Calculated properties

Ge3Si2C (space group P3m1), +2% biaxial strain in the (11-20) plane by DFT (PBEsol) => strain normal to the (11-20) plane -1.144 %
wurtzite LiF (space group P63mc, no. 186), biaxially strained by -1% in the (11-20) plane by DFT (PBEsol) => strain normal to the (11-20) plane 1.129 %
Ag5Pb2O6 (space group P-31m, no. 162), biaxially strained by -0.5% in the (11-20) plane by DFT (PBE) => strain normal to the (11-20) plane 0.633 %
YSc4In2N7 (space group R3m, no. 160), biaxially strained by -3% in the (11-20) plane by DFT (PBEsol) => strain normal to the (11-20) plane 1.849 %
wurtzite HgTe (space group P63mc, no. 186), biaxially strained by +0.75% in the (11-20) plane by DFT-LDA => strain normal to the (11-20) plane -0.803 %
MgPbSSe (space group R3m, no. 160), biaxially strained by -1.6% in the (11-20) plane by DFT (PBE) => strain normal to the (11-20) plane 1.417 %
In2Ga3AlN6 (space group P3m1, no. 156), biaxially strained by +0.8% in the (11-20) plane by DFT (PBE) => strain normal to the (11-20) plane -0.529 %
2H-InAs, biaxially strained by -1.2% in the (11-20) plane by DFT-LDA => strain normal to the (11-20) plane 1.030 %
CdZn5SeTe5 (space group P3m1), +0.8% biaxial strain in the (11-20) plane by DFT (PBEsol) => strain normal to the (11-20) plane -0.641 %
Au3InSn4 (space group P-3m1, no. 164), biaxially strained by -1.5% in the (11-20) plane by DFT (PBEsol) => strain normal to the (11-20) plane 1.931 %
Nb4CN3 (space group P-3m1, no. 164), biaxially strained by -0.8% in the (11-20) plane by DFT (PBEsol) => strain normal to the (11-20) plane 0.506 %
19H-SiC, biaxially strained by +1.5% in the (11-20) plane by r2SCAN meta-GGA => strain normal to the (11-20) plane -0.402 %